We ran PBEsol on Co$_{2}$ZrSnH$_{6}$ (Amm2) and found that its longest distance from H to its first shell of neighbours is 1.729 Å.

We ran PBEsol on RuCo2NiSi8 (Cm) (-1% uniaxial strain along [001]) and found that its lattice constant a is 12.79 Å, its lattice constant b is 3.810 Å, its lattice constant c is 6.595 Å, its density is 5.268 g/cm³, its mean distance to the nearest neighbour is 2.311 Å and its shortest distance from Ru to its first shell of neighbours is 2.394 Å.

We ran PBE on face-centered cubic palladium and found that its bulk modulus is 168 GPa. When it is measured, the bulk modulus is 181 GPa (fcc).

When Pb3HfZr2S9 (Cmmm) is calculated with PET-MAD-S 1.6 (machine-learned potential), the lowest optical phonon at the zone centre (negative if imaginary) is -116.7 cm⁻¹.

We ran PBE on Ga2BAs3 (P3m1) and found that its volume is 20 Å³ per atom.

We ran PBE+D3(BJ) on CuSbTe2 (P-4m2) and found that its volume is 27 Å³ per atom.

When YDy$_{3}$Ni$_{4}$Sb$_{4}$ (P$\bar{4}$3m) (P = 12 GPa) is calculated with r2SCAN, the net magnetic moment is 1.2 μB per atom.

When lithium niobite (P3m1) (P = 6 GPa) is calculated with LDA, the density of states within about 0.4 eV of the Fermi level is 0.265 states/eV per atom.

We ran HSE06@PBE on ordered Ga$_{0.75}$Al$_{0.25}$P (Cm) and found that its calculated band gap is 2.3 eV.

We ran SCAN on NbO2 (I41/amd) and found that its density of states within about 0.2 eV of the Fermi level is 0.238 states/eV per atom.

When In$_{3}$AlGa$_{2}$N$_{6}$ (P31m) is calculated with PBE+D4, the volume is 13 Å³ per atom.

When ordered Si$_{0.5}$Ge$_{0.5}$ (P6$_{3}$/mmc) (uniaxial strain ε = +1.2% along [11$\bar{2}$0]) is calculated with Tersoff (force field), the volume is 21 Å³ per atom.